Simulation summary

GFN1-xTB (tight binding) run on karrooite (MgTi2O5) (Cmcm), +1.5% biaxial strain in the (001) plane finished: energy relative to the unstrained structure = 3.693 meV atom⁻¹, mean in-plane stress σ∥ (positive = tensile) = 3.862 GPa
PET-MAD-S 1.6 (machine-learned potential) run on Al₂AsSb (R3m, #160), uniaxially strained by -1% along [112̄0] finished: energy relative to the unstrained structure = 0.720 meV atom⁻¹, uniaxial stress (tension positive) = -0.855 GPa
PET-OMat-S+D3(BJ) (machine-learned potential) run on Li₄Br₃Cl (Pm3̄m, #221), under +2.25% shear between [001] and [110] finished: energy relative to the unstrained structure = 0.651 meV atom⁻¹, shear stress τ = 0.507 GPa
PET-OMAD-S (machine-learned potential) run on ScGa₂AlO₆ (R3, #146), uniaxially strained by -1.2% along [0001] finished: energy relative to the unstrained structure = 1.056 meV atom⁻¹, uniaxial stress (tension positive) = -2.861 GPa
MACE-MPA-0+D3(BJ) (machine-learned potential) run on W2Mo2S7Se (P3m1), -0.5% biaxial strain in the (0001) plane finished: energy relative to the unstrained structure = 0.908 meV atom⁻¹, mean in-plane stress σ∥ (positive = tensile) = -1.629 GPa
PET-MAD-S 1.6 (machine-learned potential) run on MgCdTe2 (P3m1), +1.5% biaxial strain in the (0001) plane finished: energy relative to the unstrained structure = 3.147 meV atom⁻¹, mean in-plane stress σ∥ (positive = tensile) = 0.970 GPa
DFT-LDA run on RhIr₃O₈ (Cmmm, #65), +2% biaxial strain parallel to (001) (remark: doubtful) finished: energy relative to the unstrained structure = 11.20 meV atom⁻¹
Stillinger-Weber (force field) run on CdZnSSe (Pmm2, #25), +0.75% biaxial strain parallel to (100) finished: energy relative to the unstrained structure = 1.044 meV atom⁻¹, mean in-plane stress σ∥ (positive = tensile) = 0.934 GPa
PET-OMAD-S+D3(BJ) (machine-learned potential) run on InGaO₃ (R3̄, #148), ε_biax = +3.6% in the (0001) plane, all other strains zero finished: energy relative to the unstrained structure = 39.68 meV atom⁻¹, mean in-plane stress σ∥ (positive = tensile) = 14.71 GPa
CHGNet 0.3.0 (machine-learned potential) run on Al₃As₂PO₁₂ (C2, #5), uniaxial ε_[001] = +1.6%, ε⊥ = 0 finished: energy relative to the unstrained structure = 0.608 meV atom⁻¹, uniaxial stress (tension positive) = 0.862 GPa
PET-MAD-S 1.6 (machine-learned potential) run on Li₂TaNbO₆ (R3, #146), +2% biaxial strain parallel to (0001) finished: energy relative to the unstrained structure = 8.844 meV atom⁻¹, mean in-plane stress σ∥ (positive = tensile) = 6.265 GPa
PET-MAD-S 1.6 (machine-learned potential) run on Ir₂PtPdSi₄ (Pm, #6), -1.2% biaxial strain parallel to (001) finished: energy relative to the unstrained structure = 4.455 meV atom⁻¹, mean in-plane stress σ∥ (positive = tensile) = -4.175 GPa
DFT (PBEsol) run on MoS₃, isolated sheet, both in-plane lattice constants changed by +1% finished: energy relative to the unstrained structure = 0.596 meV atom⁻¹, average in-plane stress (tensile positive) = 0.320 N/m
CHGNet 0.3.0+D3(BJ) (machine-learned potential) run on perovskite RbMnF3 (Pm-3m), +2.4% biaxial strain in the (001) plane finished: energy relative to the unstrained structure = 6.565 meV atom⁻¹, mean in-plane stress σ∥ (positive = tensile) = 2.552 GPa
PET-OMAD-S (machine-learned potential) run on PbGeCSi (P3m1, #156), ε_biax = -3.6% in the (0001) plane, all other strains zero finished: energy relative to the unstrained structure = 34.11 meV atom⁻¹, mean in-plane stress σ∥ (positive = tensile) = -8.378 GPa
PET-OMAD-S (machine-learned potential) run on PtCoO₂ (R3̄m, #166), +1.5% biaxial strain parallel to (112̄0) finished: energy relative to the unstrained structure = 7.340 meV atom⁻¹, mean in-plane stress σ∥ (positive = tensile) = 7.667 GPa
DFT-LDA run on trigonal Ge₂Sb₂Te₅, -2.4% biaxial strain parallel to (0001) finished: energy relative to the unstrained structure = 8.817 meV atom⁻¹, mean in-plane stress σ∥ (positive = tensile) = -1.984 GPa
DFT (PBE) run on A-type La₂O₃, uniaxially strained by +2% along [11̄00] finished: energy relative to the unstrained structure = 1.335 meV atom⁻¹, uniaxial stress (tension positive) = 1.271 GPa
hybrid DFT (HSE06) run on SiGe (Pmma), +3.6% uniaxial strain along [001], other dimensions held (remark: doubtful: it includes the strain energy of another functional's geometry) finished: energy relative to the unstrained structure = 21.36 meV atom⁻¹
MACE-MPA-0+D3(BJ) (machine-learned potential) run on In3GaSe4 (P3m1), +5.4% shear strain between [1-100] and [0001] finished: energy relative to the unstrained structure = 2.332 meV atom⁻¹, shear stress τ = 0.442 GPa
DFT (PBE) run on vacancy-ordered double perovskite Cs₂TeCl₆, uniaxial ε_[110] = -2.4%, ε⊥ = 0 finished: energy relative to the unstrained structure = 2.205 meV atom⁻¹, uniaxial stress (tension positive) = -0.441 GPa
CHGNet 0.3.0 (machine-learned potential) run on TaPO5 (C2/c), -3.6% biaxial strain in the (100) plane finished: energy relative to the unstrained structure = 17.81 meV atom⁻¹, mean in-plane stress σ∥ (positive = tensile) = -5.955 GPa
DFT (PBE) run on Nb₃VC₂ (P3m1, #156), under +1.5% shear between [11̄00] and [112̄0] finished: energy relative to the unstrained structure = 1.266 meV atom⁻¹, shear stress τ = 1.955 GPa
SevenNet-0 (machine-learned potential) run on MnWO₄ (P2/c, #13), ε_biax = +4.5% in the (100) plane, all other strains zero finished: energy relative to the unstrained structure = 38.38 meV atom⁻¹, mean in-plane stress σ∥ (positive = tensile) = 9.916 GPa
SevenNet-0 (machine-learned potential) run on AlBNSb (Cm, #8), uniaxially strained by -2.25% along [010] finished: energy relative to the unstrained structure = 3.538 meV atom⁻¹, uniaxial stress (tension positive) = -3.122 GPa
MS2 run on AgCu (P4/mmm), +3% uniaxial strain along [001] (remark: doubtful: the k-mesh, or the interpolation on it, may be too coarse) finished: energy relative to the unstrained structure = 3.800 meV atom⁻¹, uniaxial stress (tension positive) = 1.615 GPa
DFT-LDA run on Ge₉Si (R3m, #160), under +2.25% shear between [11̄00] and [0001] finished: energy relative to the unstrained structure = 1.588 meV atom⁻¹, shear stress τ = 1.026 GPa
SevenNet-l3i5+D3(BJ) (machine-learned potential) run on wurtzite InN (P6₃mc, #186), +2% biaxial strain parallel to (101̄0) finished: energy relative to the unstrained structure = 8.000 meV atom⁻¹, mean in-plane stress σ∥ (positive = tensile) = 4.018 GPa
DFT (PBE) run on CaB2PtO6 (R-3), +0.5% biaxial strain in the (10-10) plane finished: energy relative to the unstrained structure = 0.231 meV atom⁻¹, mean in-plane stress σ∥ (positive = tensile) = 0.993 GPa
DFT (r2SCAN) run on CsTaS₃ (P6₃mc, #186), -2% biaxial strain parallel to (0001) finished: energy relative to the unstrained structure = 3.547 meV atom⁻¹, mean in-plane stress σ∥ (positive = tensile) = -0.956 GPa
DFT (PBE) run on Mg2AuIn (Pmm2), +2% biaxial strain in the (010) plane (remark: doubtful) finished: energy relative to the unstrained structure = 3.741 meV atom⁻¹
GFN1-xTB (tight binding) run on 3C-SiC, uniaxially strained by -1.5% along [110] finished: energy relative to the unstrained structure = 2.831 meV atom⁻¹, uniaxial stress (tension positive) = -5.402 GPa